When an In atom (neighbours O at 2.10, 2.12, 2.15, 2.17 and 2.25 Å; H at 2.30 Å; nearest metal Zn at 3.07 Å; 2.28 Å from the defect) at an O vacancy holding one H (charge 0; as H on metal; the missing O was bonded to 2 In, 1 Ga and 1 Zn; nearest metals Ga at 1.8 Å, Zn at 2.0 Å, In at 2.3 Å, In at 3.6 Å and In at 3.7 Å) in amorphous InGaZnO₄ cooled from the melt at 270 K/ps is calculated with DFT (r2SCAN) (remark: a learned potential made the glass; this form is never the stable one in HSE06), the net s spin on the atom (in its PAW sphere) is 0.003 electrons, the net p spin on the atom (in its PAW sphere) is 0.001 electrons and the net d spin on the atom (in its PAW sphere) is 0.000 electrons.